{"compound": "alpha-Al2O3", "space_group": "R-3c", "system": "Ca-Hf pair (Ca_Al–Hf_Al), charge +2, spin 1, about C1 symmetry, nucleus: O with 4 Al at 1.88 to 2.16 Å and 1 O at 2.13 Å, 7.15 Å from the atom with the most spin", "method": "PBEsol on HSE06 geometries", "¹⁷O Fermi contact term [MHz]": -17.4, "¹⁷O dipolar hyperfine coupling T (A∥ = a_iso + 2T) [MHz]": -31.2, "e²qQ/h for ¹⁷O [MHz]": -5.97, "local spin population from Voronoi analysis [electrons]": 0.388}
{"compound": "monoclinic ZrO2", "space_group": "P21/c", "system": "Cl-Sr pair (Cl_O–Sr_Zr), charge -2, spin 1/2, on the O site with 3 Zr at a mean 2.09 Å, about C1 symmetry, nucleus: O with 4 Zr at 2.11 to 2.40 Å, 2.14 Å from the atom with the most spin", "method": "HSE06", "¹⁷O Fermi contact term [MHz]": 2.55, "¹⁷O dipolar hyperfine coupling T (A∥ = a_iso + 2T) [MHz]": -5.84, "e²qQ/h for ¹⁷O [MHz]": 0.64, "EFG asymmetry (V_xx − V_yy)/V_zz": 0.67, "local spin population from Voronoi analysis [electrons]": 0.066, "p-orbital spin population in the atom's PAW sphere [electrons]": 0.009}
{"compound": "monoclinic HfO2", "space_group": "P21/c", "system": "Nb-Zr pair (Nb_Hf–Zr_Hf), charge 0, spin 1/2, about C1 symmetry, nucleus: O with 1 Nb at 2.04 Å, 1 Zr at 2.04 Å and 1 Hf at 2.14 Å, 2.04 Å from the atom with the most spin", "method": "r2SCAN on HSE06 geometries", "remark": "in a test radical the isotropic part was over 25% off the all-electron value", "¹⁷O Fermi contact term [MHz]": 0.12, "¹⁷O dipolar hyperfine coupling T (A∥ = a_iso + 2T) [MHz]": -3.43}
{"compound": "beta-Ga2O3", "space_group": "C2/m", "system": "C-Mg pair (C_O–Mg_Ga), charge +2, spin 1/2, on the O site with 3 Ga at a mean 1.91 Å and the Ga site with 6 O at a mean 2.00 Å, about C1 symmetry, nucleus: O with 1 C at 1.40 Å and 2 Ga at 1.95 to 2.05 Å, 1.4 Å from the atom with the most spin", "method": "HSE06", "¹⁷O Fermi contact term [MHz]": -24.5, "¹⁷O dipolar hyperfine coupling T (A∥ = a_iso + 2T) [MHz]": -17.0, "e²qQ/h for ¹⁷O [MHz]": 8.34, "EFG asymmetry (V_xx − V_yy)/V_zz": 0.74, "local spin population from Voronoi analysis [electrons]": 0.094, "integrated s spin density inside the atomic PAW sphere [electrons]": 0.003}
{"compound": "ordered Hf0.5Zr0.5O2", "space_group": "Pc", "system": "F-Mg pair (F_O–Mg_Hf), polar orthorhombic phase, Hf and Zr in alternate (001) planes, charge 0, spin 1/2, on the O site with 1 Hf and 2 Zr at a mean 2.11 Å, about C1 symmetry, nucleus: O with 1 Hf at 2.00 Å, 1 Zr at 2.10 Å and 1 Mg at 2.16 Å, 2.63 Å from the atom with the most spin", "method": "HSE06", "remark": "this charge is never the stable one", "¹⁷O Fermi contact term [MHz]": -9.88, "¹⁷O dipolar hyperfine coupling T (A∥ = a_iso + 2T) [MHz]": -8.38, "e²qQ/h for ¹⁷O [MHz]": -1.11, "EFG asymmetry (V_xx − V_yy)/V_zz": 0.63, "local spin population from Voronoi analysis [electrons]": 0.047, "integrated s spin density inside the atomic PAW sphere [electrons]": 0.002}